Task: estimate the HSE06-D3(BJ)//r2SCAN+rVV10 result for the reaction Al-N-H* + Ti(NMe2)4 → Al-N-Ti(NMe2)3* + HNMe2 (next cycle's ligand exchange; following N-H* + AlMe3 → N-AlMe2* + CH4 and then N-AlMe2* + NH3 → N-AlMe(NH2)* + CH4 and then N-AlMe(NH2)* + NH3 → N-Al(NH2)2* + CH4; the grafted Al is bonded to one N and two NH2 of the surface) on β-Si$_3$N$_4$(0001) with respective NH$_2$ and NH surface densities of 6.0 and 6.0 nm⁻² (in-plane supercell area of 1.50 nm²).
Answer: slab LUMO energy relative to vacuum after the reaction step (any gaseous product removed) -1.13 eV

Task: estimate the r2SCAN+rVV10 result for the etch step (*Ge)SiH2Cl + HCl(g) → *GeH + SiH2Cl2(g) (HCl breaking the last Si-Ge back bond) on H-terminated Ge(111) (one H per surface Ge atom) (simulation cell of 1.25 nm²) (remark: its k-points omit Γ, so the gap may be too wide).
Answer: lowest unoccupied energy level of the slab relative to vacuum after the reaction step and removal of any gaseous product -3.20 eV